La₂MgZnS₅ in Cmc2₁, at 600 K
functional: r2SCAN
frequency at 50% cumulative lattice thermal conductivity: 47 cm^-1
frequency at 90% cumulative lattice thermal conductivity: 123 cm^-1

Ce3BeCrS7 in P63
functional: r2SCAN+U and PBEsol+U
maximum thickness-shear-mode (TSM) coupling coefficient k²: 5.9 %
highest e31,f under substrate clamping: 0.64 C m⁻²
energy-harvesting figure of merit FOM_max: 2.6 GPa

Cs₂Ag₂ThSe₄ in C2/m, at 300 K
functional: r2SCAN+rVV10
lattice component of thermal conductivity (κl): 1.1 W/m-K
isotope-pure lattice thermal conductivity (LTC): 1.1 W/m-K
lattice contribution to the thermal conductivity with 100 nm grains: 0.84 W/m-K
lattice thermal diffusivity: 0.80 mm²/s
isochoric heat capacity per unit volume: 1.33 MJ/(m³ K)
anharmonic linewidth/frequency (heat-capacity-weighted, %): 4.5

CuMnCrS₄ in Imma, at 600 K
functional: r2SCAN
frequency at 50% cumulative lattice thermal conductivity: 50 cm^-1
frequency at 90% cumulative lattice thermal conductivity: 130 cm^-1

wurtzite-stannite Cu2ZnGeS4 in Pmn21
functional: r2SCAN
ωLO,max: 397 cm^-1

Ag₂MgGeS₄ in I-4
functional: r2SCAN
no: 2.411
refractive index for polarisation parallel to the c-axis: 2.353

Pb2NdAl3O8 in Pn-3m, at 300 K
functional: r2SCAN
lattice component of thermal conductivity (κl): 1.6 W/m-K
isotope-pure lattice thermal conductivity (LTC): 1.6 W/m-K
lattice contribution to the thermal conductivity with 100 nm grains: 1.5 W/m-K
lattice thermal diffusivity: 0.81 mm²/s
isochoric heat capacity per unit volume: 2.00 MJ/(m³ K)
anharmonic linewidth/frequency (heat-capacity-weighted, %): 5.3

MgHf₂O₅ in Cmcm
functional: r2SCAN
one-dimensional rms displacement of Mg atoms at 0 K: 0.051 Å
one-dimensional rms displacement of Hf atoms at 0 K: 0.027 Å
one-dimensional rms displacement of O atoms at 0 K: 0.055 Å

ScRhSb in F-43m
functional: PBEsol with spin–orbit coupling
median phonon energy weighted by contribution to the resistivity at 77 K: 16 meV

α-germanium(II) selenide
functional: r2SCAN with spin–orbit coupling
remark: The undoped crystal's own electrons and holes change the coefficient by 10 μV/K or more up to 10¹⁸ per cm³ at 900 K, and the second set's often at heavier doping and lower temperature too. Those values hang on the gap, and on giving electrons and holes the same relaxation time. r2SCAN usually makes a gap too narrow. HSE06 gives these bands a gap of 1.34 eV
intrinsic Seebeck coefficient at 600 K: -540 μV K⁻¹
intrinsic Seebeck coefficient at 900 K: -365 μV K⁻¹

BaCa4Te5 in C2/m, at 300 K
functional: r2SCAN+rVV10
50% quantile of the κL-weighted phonon frequency distribution for a 100 nm grain size: 53 cm^-1
90% quantile of the κL-weighted phonon frequency distribution for a 100 nm grain size: 93 cm^-1

CaTe₂O₅ in P2₁/c
functional: r2SCAN
optical dielectric constant: 3.55
ionic dielectric constant: 9.04
RI: 1.88
n_max − n_min: 0.167
below-gap reflectance: 0.094
electronic polarizability αe: 15.0 Å³ per formula unit

praseodymium pentaphosphide (PrP₅) in P2₁/m, at 300 K
functional: r2SCAN
50% quantile of the κL-weighted phonon frequency distribution for a 100 nm grain size: 73 cm^-1
90% quantile of the κL-weighted phonon frequency distribution for a 100 nm grain size: 162 cm^-1

NdCrS3 in Pnma
functional: r2SCAN and PBEsol+U
static k value: 21.0

Li2B4O7 in I41cd
functional: r2SCAN
dν/dP of the highest-wavenumber mode: 8.5 cm-1/GPa
−∂ln ν/∂ln V for the topmost phonon mode: 0.21
minimum mode Grüneisen parameter γ_min (ω ≥ 50 cm-1): -3.21
bulk modulus of elasticity: 38 GPa

Cd3Te2Se in Cc
functional: r2SCAN and r2SCAN+rVV10
remark: signs depend on the cell's orientation
electro-optic tensor element r51: -2.88 pm/V
electro-optic tensor element r13: -2.82 pm/V
electro-optic tensor element r31: 0.03 pm/V
electro-optic tensor element r53: 0.02 pm/V